Simulation summary

[TASK] InGa4AlN6 (P3m1, trigonal): m_e* = 0.23 m_e
[DFT-PBEsol] Ag2ZnSiSeS3 (P1) (remark: doubtful): orientationally averaged effective hole mass (harmonic average) = 0.864 m_e
[DFT (r2SCAN)] Ti3V3C2N4 (P3m1, trigonal): electronic DOS in a window of about ±0.4 eV centered on the Fermi energy = 0.464 states/eV per atom
[GAM] PbGe4C (P3m1, trigonal), using the SnGe4C cell parameters: electronic DOS in a window of about ±0.2 eV centered on the Fermi energy = 0.202 states/eV per atom